When Ga4PN3 (Pm-3m) is calculated with r2SCAN meta-GGA, the D(E) averaged from about 0.4 eV below to about 0.4 eV above EF is 0.276 states/eV per atom and the highest zone-center phonon frequency of the computed cell is 499.2 cm⁻¹. When Ti4Mo4C3N (I4mm) is calculated with HISS, the D(E) averaged from about 0.4 eV below to about 0.4 eV above EF is 0.225 states/eV per atom. When TaNb4Mo (Cmmm) is calculated with r2SCAN+SOC, the D(E) averaged from about 0.4 eV below to about 0.4 eV above EF is 1.167 states/eV per atom and the ΔH_mix relative to Nb5Mo (Cmmm) and Ta5Mo (Cmmm) is -8.534 meV atom⁻¹. When MgZr3 (Fmmm) is calculated with DFT (PBEsol), the D(E) averaged from about 0.4 eV below to about 0.4 eV above EF is 0.962 states/eV per atom. We ran DFT-LDA on ordered InP0.25As0.25Sb0.5 (Cm) and found that its D(E) averaged from about 0.4 eV below to about 0.4 eV above EF is 0.069 states/eV per atom. When Mn10PbSi (C2/m) is calculated with r2SCAN meta-GGA, the D(E) averaged from about 0.4 eV below to about 0.4 eV above EF is 0.691 states/eV per atom, the spin polarization near the Fermi level is -36.12 % and the max. atomic spin moment ms is 3.935 Bohr magnetons. We ran optB86b-vdW on Ti3Nb3Al2C4 (P-3m1) and found that its D(E) averaged from about 0.4 eV below to about 0.4 eV above EF is 0.322 states/eV per atom. When MnFe2Co3Si6 (C2/m) is calculated with DFT (PBEsol), the D(E) averaged from about 0.4 eV below to about 0.4 eV above EF is 0.561 states/eV per atom, the spin polarization near the Fermi level is 18.51 %, the G_VRH is 79.02 GPa, the E_Hill is 213.9 GPa, the highest zone-center phonon frequency of the computed cell is 403.1 cm⁻¹ and the max. atomic spin moment ms is 0.385 Bohr magnetons. When ordered Fe4CoSn0.5Ge0.5 (I4/mmm) is calculated with HSE06 hybrid DFT, the D(E) averaged from about 0.4 eV below to about 0.4 eV above EF is 0.375 states/eV per atom, the spin polarization near the Fermi level is -31.54 % and the max. atomic spin moment ms is 3.227 Bohr magnetons. We ran DFT (PBEsol) on Mg3Y6Cu2Ni (Cmmm) ((010) plane strained biaxially by +1%, remaining dimensions unchanged) and found that its D(E) averaged from about 0.4 eV below to about 0.4 eV above EF is 0.849 states/eV per atom, its E(ε) − E(0) is 1.602 meV atom⁻¹ and its mean in-plane stress σ∥ (positive = tensile) is 1.125 GPa. When IrRh (R-3m) is calculated with BLYP, the D(E) averaged from about 0.4 eV below to about 0.4 eV above EF is 1.197 states/eV per atom. We ran HSE06 hybrid DFT on In6Sb3Te2Se (C2/m) (cell parameters taken from Y6Sb3Te2Se) and found that its D(E) averaged from about 0.4 eV below to about 0.4 eV above EF is 0.302 states/eV per atom.